Computed values

## orthorhombic hafnia in Pca2_1, W incorporated on the Hf sublattice, net spin 1 μB at charge -3 and 0 μB at charge -4
r2SCAN results
remark: such values missed their lab check
relaxation energy (charge -3, from the geometry of charge -4): 1.12 eV
Huang Rhys factor (charge -3, from the geometry of charge -4): 52
effective phonon energy (charge -3, along the -3/-4 configuration coordinate): 17 meV
relaxation energy (charge -4, from the geometry of charge -3): 0.87 eV
Huang Rhys factor (charge -4, from the geometry of charge -3): 42
effective phonon energy (charge -4, along the -3/-4 configuration coordinate): 15 meV

## clean α-Al2O3(0001) slab, surface Al atom (bonded to 3 O, and to C of the adsorbate; 0.3 Å above the adsorbate-free surface's top heavy atom) beside intact adsorbed CF2, coverage 0.73 per nm²
HSE06 ΔSCF on r²SCAN+rVV10 geometries results
remark: its lab check passed, but had no case like this; at best metastable, as a reacted form is lower
core-level Al 2p3/2 binding-energy shift (relative to the substrate's own line): 0.09 eV

## transition state of the gas-phase reaction Hf(N(CH3)2)3Cp + Si(NH2)4 → Hf(N(CH3)2)3(NH2) + Si(NH2)3(cyclo[CHCHCHCHCH]), singlet path; second reactant: a molecular model of an amino group; surface modeled: silicon nitride
ωB97X-D3(BJ) results
remark: another of the model's groups binds in the highest saddle, which may lie too low
magnitude of the imaginary frequency: 46 cm-1
Hf-N distance (additional bond between the two reactants): 2.38 Å
Hf-N Mayer bond order (additional bond between the two reactants): 0.47
total Hirshfeld charge on the first reactant's atoms: -0.10 e

## amorphous In-Zn-O with In:Zn = 1:2, O atom (bonded to 2 In and 1 Zn at 1.93 to 2.10 Å), defect-free, quenched sample 4
r2SCAN results
remark: such values missed their lab check; a learned potential made the glass
quadrupole coupling C_Q of ¹⁷O: 3.10 MHz
field-gradient asymmetry η: 0.37

## gaseous Nb(NtBu)Br2, name: dibromo(tert-butylimido)niobium
G0W0@ωB97X-D3(BJ)//ωB97X-D3(BJ) results
remark: not checked against measurements
binding energy of occupied level 7 (counted from the highest, with levels of like energy grouped): 11.1 eV
binding energy of occupied level 8 (counted from the highest, with levels of like energy grouped): 11.9 eV
binding energy of occupied level 9 (counted from the highest, with levels of like energy grouped): 12.4 eV
binding energy of occupied level 10 (counted from the highest, with levels of like energy grouped): 12.6 eV
binding energy of occupied level 11 (counted from the highest, with levels of like energy grouped): 12.9 eV
binding energy of occupied level 12 (counted from the highest, with levels of like energy grouped): 13.5 eV

## amorphous In-Ga-O with In:Ga = 1:5, O atom (bonded to 3 Ga at 1.89 to 1.91 Å), defect-free, quenched sample 3
HSE06 on r²SCAN geometries results
remark: such values missed their lab check; a learned potential made the glass
quadrupole coupling C_Q of ¹⁷O: 5.21 MHz

## β-Si3N4(0001) surface terminated with 6.0 NH2 and 6.0 NH per nm², band of the Si-N stretch of NH2 bonded to Hf and Si (the higher in wavenumber of 2 such; one mode per cell) at the reacting site before the step N-HfCl2(NH2)* + NH3 → N-HfCl(NH2)2* + HCl (earlier: HfCl4 binds at N-H and loses Cl as HCl, then NH3 replaces the grafted group's Cl with NH2, releasing HCl), 1.5 nm² cell
PBEsol results
remark: not checked against measurements; rough, from few k-points
infrared intensity (per cell, summed over both in-plane directions): 46 km/mol

## TiF4* on Si-terminated C54-TiSi2(111) precovered by Cl* at 10.3 nm⁻², 1.36 nm² cell
RPBE//rev-vdW-DF2 results
remark: the same calculation in rev-vdW-DF2 missed its lab check on clean surfaces; the surface itself rearranges; the layer rearranges into a lower form than its reference; may include a further rebuilding of the surface
adsorption energy (negative if bound): 0.22 eV
change in adsorption energy from the clean surface (positive if weaker): 0.13 eV

## the reaction SiH3CH3* → SiH2CH3* + H* on Si-terminated Mo3Si(110) precovered with 11.1 C per nm², 1.35 nm² cell
harmonic transition-state theory on r²SCAN+rVV10//rev-vdW-DF2 results
remark: the same calculation in rev-vdW-DF2 missed its lab check on clean surfaces' barriers; the layer has a lower arrangement that the search missed; the surface itself rearranges; counts from the reactant's rearranged layer; may include a further rebuilding of the surface; any barrier to entering the layer is left out
log10 of the reaction probability per collision from the gas (300 °C, if the layer doesn't block it): -3.2

## a single Ga adatom on bare MgO(100)
transition-state theory on r²SCAN+rVV10 results
remark: this method missed its lab check on barriers; only a scale, as the barrier is under 3 kT
rate per path of hopping in the easiest direction (250 °C): 1e+11 s⁻¹
rate per path of hopping in the easiest direction (400 °C): 1.8e+11 s⁻¹

## isolated Au adatom at the B-type step (triangular microfacet) on Zr(0001)
transition-state theory on RPBE with PBEsol's prefactor results
remark: the same calculation in r2SCAN+rVV10 missed its lab check on barriers; the program warned about an electronic state; the slab's magnetism may be an artefact
rate per path of descending the step by a hop (25 °C): 3500 s⁻¹
rate per path of descending the step by a hop (100 °C): 190000 s⁻¹
rate per path of descending the step by a hop (250 °C): 1.8e+07 s⁻¹
rate per path of descending the step by a hop (400 °C): 2.3e+08 s⁻¹

## wurtzite aluminum nitride in P6_3mc, complex of Ti incorporated on the Al sublattice and Ca incorporated on the Al sublattice, charge -1, spin 1/2, about Cs symmetry, nucleus: Al with 4 N at 1.86 to 1.90 Å, 3.15 Å from the atom with the most spin, mean of 2 alike
r²SCAN on HSE06 geometries results
quadrupole coupling eQVzz/h of ²⁷Al: 2.29 MHz
net spin on the atom (in its Voronoi cell): 0.006 electrons

## V_O near the HfO2/GaN(0001) interface, 1.5 Å into the amorphous HfO2 from interface 2, the N face, (000-1), of GaN against HfO2, at a site bonded to 3 Hf
HSE06 results
remark: one site in one model; the defect moves or rebonds away from this site
net spin moment (charge state +2): 0.00 μB
shortest distance across the vacancy, Hf-Hf (charge state +2): 2.95 Å

## amorphous In-Ga-Zn oxide (In:Ga:Zn = 3:2:1), O atom (bonded to 4 In; 2.53 Å from the defect) at an O vacancy holding one H (charge -1; as H on metal; the missing O was bonded to 4 In; nearest metals In at 1.9 Å, In at 2.1 Å, In at 2.4 Å, In at 2.9 Å and Ga at 3.5 Å)
HSE06 on r²SCAN geometries results
remark: such values missed their lab check; a learned potential made the glass; it may ionize in a larger cell; metals trap two of the electrons, and in HSE06 such forms are almost never as stable as charge +1
quadrupole coupling C_Q of ¹⁷O: 2.76 MHz

## amorphous In-Ga-O with In:Ga = 3:1, Ga atom (bonded to 4 O at 1.82 to 1.94 Å), defect-free, quenched sample 8
r2SCAN results
remark: such values missed their lab check; a learned potential made the glass
quadrupole coupling C_Q of ⁷¹Ga: 17.5 MHz
field-gradient asymmetry η: 0.17

## hydroxylated (001) surface of monoclinic ZrO2 with 7.5 bridging OH groups per nm², surface O atom (bonded to 2 Zr, and to Ta of the adsorbate; 0.6 Å below the adsorbate-free surface's top heavy atom; one of 2 alike) beside the adsorbed product of the step O-H* + Ta(NtBu)(NEt2)3 → O-Ta(NtBu)(NEt2)2* + HNEt2, coverage 0.93 per nm²
r²SCAN+rVV10 results
remark: the product may have lower forms
shortest bond length O-Zr: 2.05 Å
longest bond length O-Zr: 2.14 Å
bond length O-Ta (to the adsorbate): 2.15 Å